Calculations on the reaction Sr-O + NH3 → Sr-NH2 + H-O of one molecule with one Sr-O bond in amorphous SrTiO3 (at one 2.54 Å bond picked for a low transition state, with the attacked Sr bonded to 6 O, and the leaving O to 1 Ti and 3 Sr at angles of 98°, 109° and 133° to the bond, with the molecule beside it, before it reacts) with r2SCAN+rVV10 (remark: a learned potential made the glass; other bonds change too) yield a Sr–O distance for the scissile bond (attacked to departing atom) of 2.58 Å, a d(Sr–N) between the attacked atom and the N from the molecule of 3.03 Å, a separation of the migrating hydrogen from the molecule-derived nitrogen of 1.03 Å and an O(leaving)–H(transferred) distance of 2.09 Å.